Formula, Case, Method, Remark, "Base-10 logarithm of the per-site net rate in s⁻¹ at 150 °C, assuming no competing reactions", "Base-10 logarithm of the per-site net rate in s⁻¹ at 250 °C, assuming no competing reactions", "Base-10 logarithm of the per-site net rate in s⁻¹ at 350 °C, assuming no competing reactions"
bare TiN(100) slab, "reaction Mo(cht)(CO)3 → Mo(cht)(CO)2* + CO* (Mo(cht)(CO)3 = tricarbonyl(cycloheptatriene)molybdenum) at a full inhibitor layer of pyridine (bound by pyridine → C5H4N* + ½ H2; 4.5 per nm²), 10 Pa gas pressure, 1.78 nm² cell", transition-state theory on rev-vdW-DF2//r2SCAN+rVV10, "not checked against measurements; from a constrained structure, not a true saddle; its electronic state is in doubt; the final products' energy is unknown; with estimated vibrations", -81.4, -66.5, -56.3